According to r²SCAN+rVV10 with HSE06 band edges, tetragonal BaTe2 (100) grown on zinc-blende AlSb (111)B has a valence offset (film less substrate) of -0.15 eV and a conduction offset (film less substrate) of -0.62 eV.

At the r²SCAN+rVV10 with HSE06 band edges level, tetragonal La2O2Te (101) grown on tetragonal Ba4As2O (101) shows a valence offset (film less substrate) of -0.70 eV and a conduction offset (film less substrate) of 0.78 eV.